## MnAgIn2Se4 (I-42m, #121)
PBEsol+DMFT results
calculated band gap: 0.00 eV